DFT results

We ran PET-OMat-S (machine-learned potential) on ZrN (P63/mmc) and found that its energy relative to the rocksalt structure is 345.1 meV/atom.
We ran EAM (force field) on ordered W0.375Mo0.625 (C2/m, #12) (+2.25% shear strain between [001] and [010]) and found that its energy relative to the unstrained cell is 3.537 meV/atom and its shear stress is 3.182 GPa.
When TiNi4Al (F-43m) is calculated with DFT-PBEsol, the density of states within about 0.2 eV of the Fermi level is 0.869 states/eV per atom.
When ordered Zr0.5Ti0.5O2 (I-4m2, #119) (+3% biaxial strain in the (001) plane) is calculated with AM05, the energy relative to the unstrained cell is 18.37 meV/atom and the mean in-plane stress, positive in tension is 7.682 GPa.
We ran PET-OMat-S (machine-learned potential) on Ti5Nb2N7 (C2/m) (+1.5% biaxial strain in the (010) plane) and found that its volume is 10 Å³/atom.
When ordered Ba0.5Ca0.5HfO3 (P4mm, #99) (P4mm order with 67% unlike pairs) is calculated with optB88-vdW, the mean electron effective mass is 0.56 m_e.
We ran DFT (LDA) on La2Ag2Zr3O10 (I4/mmm, #139) and found that its density is 6.626 g/cm³, its mean distance to the nearest neighbour is 2.078 Å, its lattice constant a is 3.982 Å, its lattice constant c is 29.32 Å and its mean distance from the Zr site to its first shell of neighbours is 2.027 Å.
When a sheet of MgCdCl4 (-0.75% biaxial strain in its plane) is calculated with revPBE+D3(BJ), the ionization energy is 7.8 eV.